1. clean (010)-oriented β-Ga2O3 slab, reaction GaCl3(NMe3)* + NMe3(g) → GaCl3(NMe3)2* at a top Ga atom (originally bonded to 3 O), 1.37 nm² surface cell: rev-vdW-DF2//r2SCAN+rVV10 (remark: not checked against measurements; a state may be metastable; the surface is metastable, as it has a lower form) reaction energy of the ligand's uptake -0.16 eV
2. a-HfO2 on monolayer WSe2, O atom (bonded to 2 Hf at 1.94 to 1.97 Å with an angle of 110°; 3.3 Å from the defect's centre; 1.3 Å into the amorphous HfO2 from the interface) at an O vacancy (charge 0; 4.2 Å into the amorphous HfO2 from the interface) in a stack: r2SCAN ΔSCF on HSE06+D3(BJ) geometries (remark: atoms' shifts narrowly missed their lab check; one small model of the interface) core-level O 1s binding-energy shift (relative to the same atom without the defect) -0.13 eV
3. gas-phase ion-pair formation e⁻ + La(SMe)3 → La(SMe)2⁺ + SMe⁻ + e⁻: CCSD(T)//ωB97X-D3(BJ) (remark: not checked against measurements) thermochemical threshold energy at 0 K 7.30 eV
4. GaAs, C_As-Li_i complex, charge 0, C3v symmetry, local vibrational mode: the 2nd highest of 4, 2-fold degenerate: DFT (r2SCAN) share of the mode's kinetic energy (on the defect's C) 0.94